HISS gives a Ge dopant on a Sn site (Ge_Sn) in copper zinc tin sulfide (Cu2ZnSnS4) (#31) (1 in 4) a calculated widest band gap in the vicinity of the Fermi level of 2.107 eV and a calculated highest occupied to lowest unoccupied eigenvalue gap of 2.107 eV.
HISS gives ordered ZnS0.6Te0.4 (#8) a calculated widest band gap in the vicinity of the Fermi level of 1.483 eV and a calculated highest occupied to lowest unoccupied eigenvalue gap of 1.483 eV.
DFT-PBEsol predicts that a P dopant on a N site (P_N) in Ag3NO3Se (#161) (1 in 4) has a calculated widest band gap in the vicinity of the Fermi level of 0.616 eV and a calculated highest occupied to lowest unoccupied eigenvalue gap of 0.616 eV.
DD-RSH-CAM predicts that Br substituting for Cu in CuBC4N4 (P-43m) (1 in 4) has a calculated widest band gap in the vicinity of the Fermi level of 5.753 eV and a calculated highest occupied to lowest unoccupied eigenvalue gap of 5.753 eV.
DSH gives a neutral Sn vacancy (6-fold site) in AgTlSn2Cl6 (P1) (30-atom cell) a calculated widest band gap in the vicinity of the Fermi level of 3.177 eV and a calculated highest occupied to lowest unoccupied eigenvalue gap of 3.177 eV.
DFT-HSE06 predicts that a sheet of PdSeO3 has a calculated widest band gap in the vicinity of the Fermi level of 2.247 eV and a calculated highest occupied to lowest unoccupied eigenvalue gap of 2.247 eV.
DFT-PBEsol gives ordered In0.2Al0.8P (#8) a calculated widest band gap in the vicinity of the Fermi level of 1.414 eV and a calculated highest occupied to lowest unoccupied eigenvalue gap of 1.414 eV.
DFT (LDA) predicts that neutral P on the Ag site (P_Ag) in a sheet of CdAg2P2S6 (33-atom cell) has a calculated widest band gap in the vicinity of the Fermi level of 0.975 eV and a calculated highest occupied to lowest unoccupied eigenvalue gap of 0.975 eV.